{"formula": "WPtTe4", "sg": "P2/m", "xc": "PBE", "electronic density of states near the Fermi level (within about 0.2 eV) [states/eV per atom]": 0.574}
{"formula": "CrMoN2", "sg": "Pmm2", "xc": "PBEsol", "electronic density of states near the Fermi level (within about 0.2 eV) [states/eV per atom]": 0.608, "mean magnitude of the group velocity on the Fermi surface [10⁵ m/s]": 3.610}
{"formula": "Au2AgSn", "sg": "P-6m2", "case": "+1.6% (0001) biaxial strain", "xc": "PBEsol", "electronic density of states near the Fermi level (within about 0.2 eV) [states/eV per atom]": 0.495, "mean magnitude of the group velocity on the Fermi surface [10⁵ m/s]": 7.725, "strain energy per atom [meV/atom]": 2.557, "average in-plane stress (σ_xx + σ_yy)/2 (tensile > 0) [GPa]": 1.148}
{"formula": "YMn2Ge2C", "sg": "P4/mmm", "xc": "PBE", "electronic density of states near the Fermi level (within about 0.2 eV) [states/eV per atom]": 0.636, "spin polarization near E_F [%]": -21.95, "max. atomic spin moment m_s [Bohr magnetons]": 0.631}
{"formula": "La2Au4GaSb", "sg": "R-3m", "case": "+2.4% (10-10) biaxial strain", "xc": "PBEsol", "remark": "doubtful", "electronic density of states near the Fermi level (within about 0.2 eV) [states/eV per atom]": 0.426}
{"formula": "W2AuAl5", "sg": "P4/mmm", "case": "+1% (001) biaxial strain", "xc": "optB88-vdW", "remark": "doubtful", "electronic density of states near the Fermi level (within about 0.2 eV) [states/eV per atom]": 0.188}
{"formula": "ordered W0.5Mo0.5N", "sg": "P63/mmc", "xc": "LDA", "electronic density of states near the Fermi level (within about 0.2 eV) [states/eV per atom]": 0.359, "Hill shear modulus [GPa]": 232.6, "polycrystalline Young's modulus (Hill) [GPa]": 588.6, "c11 [GPa]": 683.4, "c12 [GPa]": 268.0, "c13 [GPa]": 253.5}
{"formula": "Ag2AuSn", "sg": "P3m1", "xc": "WC", "remark": "doubtful", "electronic density of states near the Fermi level (within about 0.2 eV) [states/eV per atom]": 0.303}
{"formula": "Cd3SnS2Te2", "sg": "P4/mmm", "xc": "PBEsol", "electronic density of states near the Fermi level (within about 0.2 eV) [states/eV per atom]": 0.188}
{"formula": "Mo3C2", "sg": "P63/mmc", "case": "with the lattice vectors of Ti3C2", "xc": "r2SCAN", "electronic density of states near the Fermi level (within about 0.2 eV) [states/eV per atom]": 0.586}
{"formula": "CuRuCoNi", "sg": "F-43m", "xc": "PBE+rVV10L", "electronic density of states near the Fermi level (within about 0.2 eV) [states/eV per atom]": 1.067, "mean magnitude of the group velocity on the Fermi surface [10⁵ m/s]": 1.593, "spin polarization near E_F [%]": -43.86, "max. atomic spin moment m_s [Bohr magnetons]": 1.966}
{"formula": "rock-salt YP", "sg": "Fm-3m", "xc": "PBE+SOC", "electronic density of states near the Fermi level (within about 0.2 eV) [states/eV per atom]": 0.105}